{"formula": "Rh3Sc2Ca", "sg": "P4/mmm, #123", "xc": "PBEsol", "minimum optical phonon frequency ω_min at the Γ point (imaginary modes negative) [cm⁻¹]": 81.48}
{"formula": "Sc4IrPd3", "sg": "P4/mmm", "xc": "PBEsol", "V/N [Å^3/atom]": 17.1}
{"formula": "AlGa3Zn2O8", "sg": "R-3m, #166", "case": "-1.5% biaxial strain in the (0001) plane", "xc": "r²SCAN", "V/N [Å^3/atom]": 9.9}
{"formula": "Ag2Sr2SiGe", "sg": "P4mm, #99", "xc": "PET-MAD-S 1.6 (machine-learned potential)", "V/N [Å^3/atom]": 24.7}
{"formula": "Nb2C", "sg": "Pnnm, #58", "xc": "PBEsol+DMFT", "maximum long-time d-shell magnetic moment in the paramagnetic phase [μB]": 0.000, "max. instantaneous d moment [μB]": 1.688, "quasiparticle mass enhancement factor m*/mb": 1.076}
{"formula": "W3NbTa2C3", "sg": "P3m1, #156", "xc": "PBEsol", "density of states within about 0.2 eV of the Fermi energy [states/eV per atom]": 0.328, "shear modulus (VRH average) [GPa]": 170.7, "VRH-averaged elastic modulus E [GPa]": 429.4, "C11 [GPa]": 539.8, "C12 [GPa]": 141.0, "C13 [GPa]": 191.4}
{"formula": "SnHfCa2O6", "sg": "C2/m, #12", "xc": "r²SCAN", "effective mass of electrons [m₀]": 0.55}
{"formula": "In2Zr3Hf", "sg": "P-3m1, #164", "xc": "PBEsol", "density of states within about 0.4 eV of the Fermi energy [states/eV per atom]": 1.020, "shear modulus (VRH average) [GPa]": 51.06, "VRH-averaged elastic modulus E [GPa]": 132.7, "ω_max(Γ) of the simulation cell [cm⁻¹]": 208.4, "energy relative to the composition-weighted average of Zr2In and Hf2In in their P63/mmc forms [meV per atom]": -0.018, "isotropic Poisson ratio (VRH)": 0.299}
{"formula": "YRb2SbTe4", "sg": "P2/m, #10", "xc": "HSE06", "calculated minimum direct band gap [eV]": 1.785}
{"formula": "HfK2I6", "sg": "R-3, #148", "xc": "evGW0@r2SCAN", "calculated minimum direct band gap [eV]": 4.425}
{"formula": "In", "sg": "I4/mmm", "xc": "r²SCAN", "density of states within about 0.4 eV of the Fermi energy [states/eV per atom]": 0.429, "ω_max(Γ) of the simulation cell [cm⁻¹]": 115.0}
{"formula": "Sn2S3Te", "sg": "Pm", "xc": "r2SCAN+D3(BJ)", "remark": "without LO-TO splitting", "highest phonon wavenumber at q = 0 (without LO–TO splitting) [cm⁻¹]": 316}
{"formula": "ZrVC", "sg": "I-42d", "xc": "HSE12s", "calculated band gap [eV]": 0.00}
{"formula": "AlPt2Sr", "sg": "R-3m, #166", "xc": "PET-MAD-S 1.6 (machine-learned potential)", "bulk modulus [GPa]": 76}
{"formula": "Cs2GeCl5I", "sg": "I4mm", "case": "+1.5% biaxial strain in the (110) plane", "xc": "PBEsol", "V/N [Å^3/atom]": 32.4}
{"formula": "AsCu3", "sg": "Pm-3m, #221", "case": "at 3 GPa", "xc": "r²SCAN", "remark": "without LO-TO splitting", "highest phonon wavenumber at q = 0 (without LO–TO splitting) [cm⁻¹]": 209}